{"compound": "quartz (silica)", "space_group": "P3_221, trigonal", "system": "sulfur substituting for oxygen (SO), in its lowest form at each charge", "method": "HSE06", "remark": "not checked against measurements", "lowest eigenvalue of the elastic dipole tensor in charge state 0 (positive for lattice expansion) [eV]": 0.0, "middle principal value of the elastic dipole tensor P_ij at q = 0 (positive = expands the crystal) [eV]": 2.9, "P_1 in the 0 charge state (elastic dipole principal values ordered P_1 ≥ P_2 ≥ P_3, positive for dilatation of the crystal) [eV]": 9.1}
{"compound": "IGZO", "space_group": "P2/m, monoclinic", "system": "silicon–nitrogen defect pair (SiGa–NO), with its cations ordered, in its lowest form at each charge", "method": "HSE06", "remark": "the supercell may bias an open shell's anisotropy; not checked against measurements", "lowest eigenvalue of the elastic dipole tensor in charge state +1, with the Fermi level at the VBM (positive for lattice expansion) [eV]": -6.0, "second-largest principal value of the elastic dipole tensor P_ij at q = +1 with the Fermi level at the valence band edge (positive sign for expansion) [eV]": -3.2, "maximum eigenvalue of the elastic dipole tensor P_ij for q = +1 and E_F = E_VBM (positive = expansive) [eV]": 4.5}
{"compound": "3C-silicon carbide", "system": "boron–boron defect pair (BSi–BC), in its lowest form at each charge", "method": "r2SCAN", "remark": "not checked against measurements", "lowest eigenvalue of the elastic dipole tensor in charge state +1, with the Fermi level at the VBM (positive for lattice expansion) [eV]": -4.9, "second-largest principal value of the elastic dipole tensor P_ij at q = +1 with the Fermi level at the valence band edge (positive sign for expansion) [eV]": 0.5, "maximum eigenvalue of the elastic dipole tensor P_ij for q = +1 and E_F = E_VBM (positive = expansive) [eV]": 2.5}
{"compound": "fluorite calcium fluoride", "system": "oxygen substituting for fluorine (OF), in its lowest form at each charge", "method": "r2SCAN", "remark": "the supercell may bias an open shell's anisotropy; not checked against measurements", "lowest eigenvalue of the elastic dipole tensor in charge state 0 (positive for lattice expansion) [eV]": -1.8, "middle principal value of the elastic dipole tensor P_ij at q = 0 (positive = expands the crystal) [eV]": 2.7, "P_1 in the 0 charge state (elastic dipole principal values ordered P_1 ≥ P_2 ≥ P_3, positive for dilatation of the crystal) [eV]": 2.7}
{"compound": "wurtzite GaN", "space_group": "P63mc", "system": "interstitial Ag, in the lowest form on its migration path", "method": "HSE06", "remark": "a rival form or path lies close; not checked against measurements", "lowest eigenvalue of the elastic dipole tensor in charge state +1, with the Fermi level at the VBM (positive for lattice expansion) [eV]": 21.8, "second-largest principal value of the elastic dipole tensor P_ij at q = +1 with the Fermi level at the valence band edge (positive sign for expansion) [eV]": 23.4, "maximum eigenvalue of the elastic dipole tensor P_ij for q = +1 and E_F = E_VBM (positive = expansive) [eV]": 27.3}
{"compound": "beta-silicon nitride", "system": "hydrogen–hydrogen defect pair (H_{i}–H_{i}), in its lowest form at each charge", "method": "DD-r²SCAN", "remark": "not checked against measurements", "lowest eigenvalue of the elastic dipole tensor in charge state 0 (positive for lattice expansion) [eV]": -0.8, "middle principal value of the elastic dipole tensor P_ij at q = 0 (positive = expands the crystal) [eV]": 3.0, "P_1 in the 0 charge state (elastic dipole principal values ordered P_1 ≥ P_2 ≥ P_3, positive for dilatation of the crystal) [eV]": 3.0}
{"compound": "zinc-blende gallium arsenide", "system": "hydrogen–vacancy defect pair (H_{i}–V_{As}), in its lowest form at each charge", "method": "DD-r²SCAN", "lowest eigenvalue of the elastic dipole tensor in charge state +2, with the Fermi level at the VBM (positive for lattice expansion) [eV]": 4.6, "second-largest principal value of the elastic dipole tensor P_ij at q = +2 with the Fermi level at the valence band edge (positive sign for expansion) [eV]": 6.1, "maximum eigenvalue of the elastic dipole tensor P_ij for q = +2 and E_F = E_VBM (positive = expansive) [eV]": 6.1}
{"compound": "diamond cubic silicon", "system": "carbon–nitrogen defect pair (C_{i}–N_{Si}), in its lowest form at each charge", "method": "DD-r²SCAN", "lowest eigenvalue of the elastic dipole tensor in charge state -1, with the Fermi level at the VBM (positive for lattice expansion) [eV]": -24.3, "second-largest principal value of the elastic dipole tensor P_ij at q = -1 with the Fermi level at the valence band edge (positive sign for expansion) [eV]": -14.2, "maximum eigenvalue of the elastic dipole tensor P_ij for q = -1 and E_F = E_VBM (positive = expansive) [eV]": -3.4}
{"compound": "bixbyite indium oxide", "space_group": "Ia-3, cubic", "system": "germanium in an interstitial position (Ge_{i}), in the lowest form on its migration path", "method": "r2SCAN", "remark": "depends on the cell's size; a rival form or path lies close; not checked against measurements", "lowest eigenvalue of the elastic dipole tensor in charge state +4, with the Fermi level at the VBM (positive for lattice expansion) [eV]": 26.8, "second-largest principal value of the elastic dipole tensor P_ij at q = +4 with the Fermi level at the valence band edge (positive sign for expansion) [eV]": 30.1, "maximum eigenvalue of the elastic dipole tensor P_ij for q = +4 and E_F = E_VBM (positive = expansive) [eV]": 34.7}
{"compound": "cubic zinc sulfide", "system": "sulfur monovacancy (VS), in its lowest form at each charge", "method": "HSE06", "remark": "not checked against measurements", "lowest eigenvalue of the elastic dipole tensor in charge state -1, with the Fermi level at the VBM (positive for lattice expansion) [eV]": -12.4, "second-largest principal value of the elastic dipole tensor P_ij at q = -1 with the Fermi level at the valence band edge (positive sign for expansion) [eV]": -12.4, "maximum eigenvalue of the elastic dipole tensor P_ij for q = -1 and E_F = E_VBM (positive = expansive) [eV]": -7.5}
{"compound": "MnP-type NiSi", "space_group": "Pnma", "system": "Ge on Ni's site next to a vacancy of Ni, in the lowest form on its migration path", "method": "r2SCAN", "remark": "a rival form or path lies close; not checked against measurements", "lowest principal value of the force dipole tensor (positive when it dilates the crystal) [eV]": 1.7, "median of the three elastic dipole tensor eigenvalues (positive when the crystal tends to expand) [eV]": 3.2, "maximum eigenvalue of the elastic dipole tensor P_ij (positive = expansive) [eV]": 7.5}
{"compound": "monoclinic zirconia", "space_group": "P2_1/c, monoclinic", "system": "chromium in an interstitial position (Cr_{i}), in the lowest form on its migration path", "method": "HSE06", "remark": "a rival form or path lies close; the supercell may bias an open shell's anisotropy; not checked against measurements", "lowest eigenvalue of the elastic dipole tensor in charge state +3, with the Fermi level at the VBM (positive for lattice expansion) [eV]": -2.5, "second-largest principal value of the elastic dipole tensor P_ij at q = +3 with the Fermi level at the valence band edge (positive sign for expansion) [eV]": 14.9, "maximum eigenvalue of the elastic dipole tensor P_ij for q = +3 and E_F = E_VBM (positive = expansive) [eV]": 21.3}
{"compound": "cubic yttrium oxide", "system": "zirconium substituting for yttrium (ZrY), in its lowest form at each charge", "method": "HSE06", "remark": "not checked against measurements", "lowest eigenvalue of the elastic dipole tensor in charge state +1, with the Fermi level at the VBM (positive for lattice expansion) [eV]": -7.9, "second-largest principal value of the elastic dipole tensor P_ij at q = +1 with the Fermi level at the valence band edge (positive sign for expansion) [eV]": -6.9, "maximum eigenvalue of the elastic dipole tensor P_ij for q = +1 and E_F = E_VBM (positive = expansive) [eV]": -5.6}
{"compound": "monoclinic gallium oxide", "system": "silver in an interstitial position (Ag_{i}), in the lowest form on its migration path", "method": "HSE06", "remark": "not checked against measurements", "lowest eigenvalue of the elastic dipole tensor in charge state +1, with the Fermi level at the VBM (positive for lattice expansion) [eV]": 13.1, "second-largest principal value of the elastic dipole tensor P_ij at q = +1 with the Fermi level at the valence band edge (positive sign for expansion) [eV]": 16.5, "maximum eigenvalue of the elastic dipole tensor P_ij for q = +1 and E_F = E_VBM (positive = expansive) [eV]": 25.5}
{"compound": "gold", "space_group": "Fm-3m, cubic", "system": "germanium–vacancy pair (VAu–GeAu), in the lowest form on its migration path", "method": "PBEsol", "remark": "a rival form or path lies close; this method missed its lab check", "lowest principal value of the force dipole tensor (positive when it dilates the crystal) [eV]": -8.0, "median of the three elastic dipole tensor eigenvalues (positive when the crystal tends to expand) [eV]": -7.9, "maximum eigenvalue of the elastic dipole tensor P_ij (positive = expansive) [eV]": -7.1}
{"compound": "niobium", "space_group": "Im-3m, cubic", "system": "hydrogen in an interstitial position (H_{i}), in the lowest form on its migration path", "method": "RPBE", "remark": "the same calculation in PBEsol missed its lab check", "lowest principal value of the force dipole tensor (positive when it dilates the crystal) [eV]": 3.2, "median of the three elastic dipole tensor eigenvalues (positive when the crystal tends to expand) [eV]": 3.2, "maximum eigenvalue of the elastic dipole tensor P_ij (positive = expansive) [eV]": 3.4}
{"compound": "wurtzite AlN", "space_group": "P63mc", "system": "La on Al's site next to a vacancy of Al, in the lowest form on its migration path", "method": "HSE06", "remark": "not checked against measurements", "lowest eigenvalue of the elastic dipole tensor in charge state -3, with the Fermi level at the VBM (positive for lattice expansion) [eV]": 0.0, "second-largest principal value of the elastic dipole tensor P_ij at q = -3 with the Fermi level at the valence band edge (positive sign for expansion) [eV]": 40.4, "maximum eigenvalue of the elastic dipole tensor P_ij for q = -3 and E_F = E_VBM (positive = expansive) [eV]": 44.0}
{"compound": "zircon (ZrSiO4)", "system": "oxygen monovacancy (VO), in its lowest form at each charge", "method": "r2SCAN", "remark": "the supercell may bias an open shell's anisotropy; not checked against measurements", "lowest eigenvalue of the elastic dipole tensor in charge state -1, with the Fermi level at the VBM (positive for lattice expansion) [eV]": -5.1, "second-largest principal value of the elastic dipole tensor P_ij at q = -1 with the Fermi level at the valence band edge (positive sign for expansion) [eV]": 1.0, "maximum eigenvalue of the elastic dipole tensor P_ij for q = -1 and E_F = E_VBM (positive = expansive) [eV]": 3.4}
{"compound": "L12 scandium trialuminide", "system": "indium substituting for aluminum (InAl)", "method": "PBEsol", "remark": "not checked against measurements", "lowest principal value of the force dipole tensor (positive when it dilates the crystal) [eV]": 3.2, "median of the three elastic dipole tensor eigenvalues (positive when the crystal tends to expand) [eV]": 4.0, "maximum eigenvalue of the elastic dipole tensor P_ij (positive = expansive) [eV]": 4.0}
{"compound": "hcp ruthenium", "space_group": "P6_3/mmc, hexagonal", "system": "silicon–vacancy pair (VRu–SiRu), in the lowest form on its migration path", "method": "r2SCAN", "remark": "a rival form or path lies close; the same calculation in PBEsol missed its lab check", "lowest principal value of the force dipole tensor (positive when it dilates the crystal) [eV]": -13.0, "median of the three elastic dipole tensor eigenvalues (positive when the crystal tends to expand) [eV]": -10.8, "maximum eigenvalue of the elastic dipole tensor P_ij (positive = expansive) [eV]": -7.5}
{"compound": "cubic diamond (carbon)", "system": "divacancy (VC–VC), in its lowest form at each charge", "method": "DD-r²SCAN", "remark": "the spin is unsure", "lowest eigenvalue of the elastic dipole tensor in charge state -1, with the Fermi level at the VBM (positive for lattice expansion) [eV]": -4.1, "second-largest principal value of the elastic dipole tensor P_ij at q = -1 with the Fermi level at the valence band edge (positive sign for expansion) [eV]": -0.8, "maximum eigenvalue of the elastic dipole tensor P_ij for q = -1 and E_F = E_VBM (positive = expansive) [eV]": 5.4}
{"compound": "hcp titanium", "system": "tin at a substitutional site (SnTi)", "method": "PBEsol", "remark": "this method missed its lab check", "lowest principal value of the force dipole tensor (positive when it dilates the crystal) [eV]": 1.9, "median of the three elastic dipole tensor eigenvalues (positive when the crystal tends to expand) [eV]": 1.9, "maximum eigenvalue of the elastic dipole tensor P_ij (positive = expansive) [eV]": 4.4}
{"compound": "monoclinic HfO2", "space_group": "P21/c", "system": "P on O's site, in its lowest form at each charge", "method": "DD-r²SCAN", "remark": "not checked against measurements", "lowest eigenvalue of the elastic dipole tensor in charge state +1, with the Fermi level at the VBM (positive for lattice expansion) [eV]": 3.9, "second-largest principal value of the elastic dipole tensor P_ij at q = +1 with the Fermi level at the valence band edge (positive sign for expansion) [eV]": 12.6, "maximum eigenvalue of the elastic dipole tensor P_ij for q = +1 and E_F = E_VBM (positive = expansive) [eV]": 20.1}
{"compound": "C54-titanium disilicide", "system": "antimony substituting for titanium (SbTi)", "method": "RPBE", "remark": "not checked against measurements", "lowest principal value of the force dipole tensor (positive when it dilates the crystal) [eV]": 6.7, "median of the three elastic dipole tensor eigenvalues (positive when the crystal tends to expand) [eV]": 10.6, "maximum eigenvalue of the elastic dipole tensor P_ij (positive = expansive) [eV]": 20.8}